First-principles data

| Crystal | Functional | Remark | Result |
|---|---|---|---|
| reaction MoCpN(CO)* → MoCp(CO)* + N* on Mo(110) | harmonic transition-state theory on RPBE//rev-vdW-DF2 | - | log10 k$_{f}$(200 °C) in s⁻¹ 3.5; log10 k$_{f}$(300 °C) in s⁻¹ 5.2; log10 k$_{f}$(400 °C) in s⁻¹ 6.4 |
| surface reaction CH$_{3}$C(O)$_{2}$CHC(CH)O(ads) + O(ads) → CH$_{3}$C(O)$_{2}$CC(CH)O(ads) + OH(ads) on Ru(10-15) | harmonic transition-state theory on r2SCAN+rVV10//rev-vdW-DF2 | the same calculation in rev-vdW-DF2 missed its lab check on barriers | log10 of the forward rate constant in site⁻¹ s⁻¹ at 200 °C and unit coverages -5.9; log10 of the forward rate constant in site⁻¹ s⁻¹ at 300 °C and unit coverages -2.5; log10 of the forward rate constant in site⁻¹ s⁻¹ at 400 °C and unit coverages -0.2; log10 of the reverse rate constant in s⁻¹ at 300 °C, per site at unit coverages -2.6 |